Calculated properties

r2SCAN with HSE06 band edges gives a substitutional Dy impurity at the Y site in YBiO4 (space group #13) (host decomposition products as atomic reservoirs) a formation energy with Fermi level at valence band top (charge +3) of -1.91 eV and a formation energy with Fermi level at valence band top (charge 0) of 0.06 eV.
r2SCAN with HSE06 band edges gives Cu on the In site in CuIn2PS2 (space group #119) (optimal growth conditions for forming the defect) (remark: further charges may be stable) a formation energy with Fermi level at valence band top (charge -1) of 2.19 eV and a formation energy with Fermi level at valence band top (charge -2) of 2.53 eV.
r2SCAN with HSE06 band edges gives a substitutional Al impurity at the Mg site in magnesium nitride (space group #206) (optimal growth conditions for forming the defect) a formation energy with Fermi level at valence band top (charge +1) of -1.94 eV and a formation energy with Fermi level at valence band top (charge 0) of 0.78 eV.
r2SCAN+rVV10 with HSE06 band edges gives a H vacancy in C9H8O4S (space group #2) (2i site at (0.37, 0.62, 0.95), in equilibrium with the host's decomposition products) (remark: further charges may be stable) a formation energy with Fermi level at valence band top (charge -1) of 2.60 eV.
r2SCAN with HSE06 band edges predicts that F on O's site in Sr6YAl(BO3)6 (space group R-3) (site 18f at 0.01 0.26 0.2, in the growth that favours it most) (remark: further charges may be stable) has a formation energy with Fermi level at valence band top (charge +1) of -2.63 eV, a formation energy with Fermi level at valence band top (charge 0) of 2.59 eV and a formation energy with Fermi level at valence band top (charge -1) of 7.72 eV.
r2SCAN with HSE06 band edges gives a substitutional Si impurity at the As site in SrZr4(AsO4)6 (space group #148) (optimal growth conditions for forming the defect) (remark: further charges may be stable) a formation energy with Fermi level at valence band top (charge 0) of 2.42 eV and a formation energy with Fermi level at valence band top (charge -1) of 3.88 eV.
r2SCAN+rVV10 with HSE06 band edges predicts that Sr on Ca's site in SrCa3Te4 (space group Cmmm) (site 4f at 0.25 0.25 0.5, in the growth that favours it most) has a formation energy with Fermi level at valence band top (charge 0) of 0.03 eV.
r2SCAN with HSE06 band edges gives interstitial O in Hf3SnO8 (space group P2) (in the growth that favours it most) a formation energy with Fermi level at valence band top (charge -2) of 8.09 eV.
r2SCAN+rVV10 with HSE06 band edges gives a Hg self-interstitial in ordered Hg0.25Cd0.75Cl2 (space group #166) (host decomposition products as atomic reservoirs) (remark: further charges may be stable) a formation energy with Fermi level at valence band top (charge +2) of -2.59 eV, a formation energy with Fermi level at valence band top (charge +1) of -0.35 eV and a formation energy with Fermi level at valence band top (charge 0) of 2.04 eV.
r2SCAN with HSE06 band edges predicts that an O vacancy in tetragonal zinc orthotitanate (Wyckoff 8d, x = 0.02, y = 0.26, z = 0.25, optimal growth conditions for forming this defect) (remark: further charges may be stable) has a formation energy with Fermi level at valence band top (charge +2) of -4.19 eV, a formation energy with Fermi level at valence band top (charge +1) of -1.05 eV and a formation energy with Fermi level at valence band top (charge 0) of 1.42 eV.
r2SCAN with HSE06 band edges gives a Sn vacancy in orthorhombic strontium stannate (space group #62) (optimal growth conditions for forming the defect) a formation energy with Fermi level at valence band top (charge +2) of 4.16 eV, a formation energy with Fermi level at valence band top (charge 0) of 6.72 eV, a formation energy with Fermi level at valence band top (charge -3) of 12.02 eV and a formation energy with Fermi level at valence band top (charge -4) of 14.15 eV.
r2SCAN with HSE06 band edges gives C on the Al site in ScAl3C3 (space group #194) (position 2c, fractional coordinates 1/3, 2/3, 0.25, growth conditions minimizing the defect's E_f) (remark: further charges may be stable) a formation energy with Fermi level at valence band top (charge +1) of 3.08 eV and a formation energy with Fermi level at valence band top (charge 0) of 3.83 eV.
r2SCAN with HSE06 band edges gives an O vacancy in sodium orthoplumbate (space group #2) (2i site at (0.01, 0.69, 0.62), under the growth conditions most favorable for the defect) (remark: further charges may be stable) a formation energy with Fermi level at valence band top (charge +2) of -2.33 eV, a formation energy with Fermi level at valence band top (charge +1) of -1.17 eV and a formation energy with Fermi level at valence band top (charge 0) of 0.36 eV.
r2SCAN with HSE06 band edges predicts that a substitutional P impurity at the Si site in bismuth metasilicate (space group #36) (optimal growth conditions for forming the defect) has a formation energy with Fermi level at valence band top (charge +1) of -1.76 eV and a formation energy with Fermi level at valence band top (charge -1) of 5.75 eV.
r2SCAN with HSE06 band edges predicts that an interstitial C atom in silicon (optimal growth conditions for forming the defect) has a formation energy with Fermi level at valence band top (charge +2) of 4.32 eV, a formation energy with Fermi level at valence band top (charge +1) of 3.74 eV, a formation energy with Fermi level at valence band top (charge 0) of 4.17 eV, a formation energy with Fermi level at valence band top (charge -1) of 5.21 eV and a formation energy with Fermi level at valence band top (charge -2) of 6.81 eV.
r2SCAN+rVV10 with HSE06 band edges gives a S vacancy in ordered W0.5Mo0.5SeS (space group #187) (optimal growth conditions for forming the defect) (remark: further charges may be stable) a formation energy with Fermi level at valence band top (charge 0) of 2.27 eV, a formation energy with Fermi level at valence band top (charge -1) of 3.28 eV and a formation energy with Fermi level at valence band top (charge -2) of 5.12 eV.
r2SCAN+rVV10 with HSE06 band edges predicts that a substitutional N impurity at the Se site in γ-gallium selenide (3a site at x = 0, y = 0, z = 0.29, growth conditions giving the lowest defect formation energy) has a formation energy with Fermi level at valence band top (charge 0) of 2.31 eV and a formation energy with Fermi level at valence band top (charge -1) of 2.39 eV.
r2SCAN with HSE06 band edges predicts that a Pt vacancy in Ca2Pt3O8 (space group #166) (host decomposition products as atomic reservoirs) has a formation energy with Fermi level at valence band top (charge 0) of 5.28 eV and a formation energy with Fermi level at valence band top (charge -4) of 12.12 eV.
r2SCAN with HSE06 band edges predicts that Zn vacancy in Cd3ZnO4 (space group Pmn21) (in the growth that favours it most) (remark: further charges may be stable) has a formation energy with Fermi level at valence band top (charge +4) of 3.78 eV, a formation energy with Fermi level at valence band top (charge +2) of 3.33 eV, a formation energy with Fermi level at valence band top (charge +1) of 4.04 eV, a formation energy with Fermi level at valence band top (charge 0) of 4.58 eV, a formation energy with Fermi level at valence band top (charge -1) of 5.61 eV and a formation energy with Fermi level at valence band top (charge -2) of 6.75 eV.
r2SCAN+rVV10 with HSE06 band edges predicts that a Te self-interstitial in gallium(III) telluride (space group #9) (optimal growth conditions for forming the defect) (remark: further charges may be stable) has a formation energy with Fermi level at valence band top (charge +2) of 1.61 eV, a formation energy with Fermi level at valence band top (charge +1) of 1.66 eV, a formation energy with Fermi level at valence band top (charge 0) of 1.68 eV, a formation energy with Fermi level at valence band top (charge -1) of 3.01 eV and a formation energy with Fermi level at valence band top (charge -2) of 4.21 eV.
r2SCAN+rVV10 with HSE06 band edges gives a substitutional In impurity at the Cd site in Ag2CdSnS4 (space group #121) (optimal growth conditions for forming the defect) a formation energy with Fermi level at valence band top (charge +1) of -0.34 eV and a formation energy with Fermi level at valence band top (charge 0) of 0.95 eV.
r2SCAN+rVV10 with HSE06 band edges predicts that O on Bi's site in LaPdBi (space group F-43m) (in the growth that favours it most) has a formation energy with Fermi level at valence band top (charge +1) of 3.31 eV and a formation energy with Fermi level at valence band top (charge 0) of 3.77 eV.
r2SCAN with HSE06 band edges predicts that a substitutional F impurity at the Se site in Cu2CdGeSe2S2 (space group #5) (optimal growth conditions for forming the defect) has a formation energy with Fermi level at valence band top (charge +1) of 0.62 eV and a formation energy with Fermi level at valence band top (charge -1) of 2.46 eV.
r2SCAN with HSE06 band edges gives a substitutional Na impurity at the Ca site in LiCa7Ge3H3 (space group #62) (Wyckoff 8d, x = 0.09, y = 0.11, z = 0.94, optimal growth conditions for forming this defect) a formation energy with Fermi level at valence band top (charge +1) of 1.15 eV, a formation energy with Fermi level at valence band top (charge 0) of 0.71 eV and a formation energy with Fermi level at valence band top (charge -1) of 0.86 eV.